Simulation summary

[LAK on r2SCAN geometries] low-density a-InGaZnO4 model with ρ = 4.75 g·cm⁻³, O atom (bonded to 2 In and 2 Ga at 1.88 to 2.27 Å), quenched sample no. 3, free of defects (remark: such values missed their lab check; a learned potential made the glass): quadrupole coupling C_Q of ¹⁷O = 2.50 MHz
[HSE06 on r2SCAN geometries] amorphous In-Ga-Zn oxide (In:Ga:Zn = 2:1:1), O atom (bonded to 2 Ga and 2 Zn; 3.25 Å from the defect) at an O vacancy (charge 0; the missing O was bonded to 2 In and 2 Zn; nearest metals Zn at 1.6 Å, Zn at 1.9 Å, In at 2.1 Å, In at 2.5 Å and Ga at 3.4 Å) (remark: such values missed their lab check; a learned potential made the glass): quadrupole coupling C_Q of ¹⁷O = 1.96 MHz
[LAK on r2SCAN geometries] glassy In2O3, O atom (bonded to 4 In; 3.96 Å from the defect) at interstitial H (charge -1; as a hydroxyl; nearest metals In at 2.6 Å, In at 2.7 Å, In at 2.8 Å, In at 2.9 Å and In at 2.9 Å) (remark: such values missed their lab check; a learned potential made the glass; it may ionize in a larger cell; metals trap two of the electrons, and in HSE06 such forms are almost never as stable as charge +1; includes a lasting rearrangement of the glass; the sign means little, as η is near 1): quadrupole coupling C_Q of ¹⁷O = 1.35 MHz
[r2SCAN with semicore states] amorphous indium gallium zinc oxide with an atomic ratio of In:Ga:Zn = 1:3:2, O atom (bonded to 2 Ga at 1.81 to 1.82 Å), quenched sample no. 5, free of defects (remark: such values missed their lab check; a learned potential made the glass; the sign means little, as η is near 1): quadrupole coupling C_Q of ¹⁷O = -5.18 MHz
[LAK on r2SCAN geometries] amorphous Ga-Zn-O with Ga:Zn = 5:1, O atom (bonded to 3 Ga; 2.60 Å from the defect) at an O vacancy holding one H (charge -1; as H on metal; the missing O was bonded to 2 Ga and 2 Zn; nearest metals Ga at 1.4 Å, Ga at 1.7 Å, Ga at 2.1 Å, Ga at 3.0 Å and Ga at 3.6 Å) (remark: such values missed their lab check; a learned potential made the glass; metals trap two of the electrons, and in HSE06 such forms are almost never as stable as charge +1; the sign means little, as η is near 1): quadrupole coupling C_Q of ¹⁷O = 4.50 MHz
[DFT (r2SCAN)] amorphous In-Ga-Zn oxide (In:Ga:Zn = 3:1:1), O atom (bonded to 2 In and 2 Zn; 3.52 Å from the defect) at an O vacancy (charge +2; the missing O was bonded to 2 In and 1 Zn; nearest metals In at 2.6 Å, In at 2.6 Å, Zn at 2.9 Å, Ga at 3.1 Å and In at 3.5 Å) (remark: such values missed their lab check; a learned potential made the glass; includes a lasting rearrangement of the glass): quadrupole coupling C_Q of ¹⁷O = 3.13 MHz, field-gradient asymmetry η = 0.85
[HSE06 on r2SCAN geometries] amorphous indium gallium zinc oxide with an atomic ratio of In:Ga:Zn = 2:2:1, O atom (bonded to 1 In and 2 Ga at 1.81 to 2.13 Å), quenched sample no. 6, free of defects (remark: such values missed their lab check; a learned potential made the glass): quadrupole coupling C_Q of ¹⁷O = 5.64 MHz
[r2SCAN with semicore states] amorphous indium gallium zinc oxide with an atomic ratio of In:Ga:Zn = 3:2:1, O atom (bonded to 2 In and 1 Ga at 1.80 to 2.17 Å), quenched sample no. 1, free of defects (remark: such values missed their lab check; a learned potential made the glass): quadrupole coupling C_Q of ¹⁷O = 5.67 MHz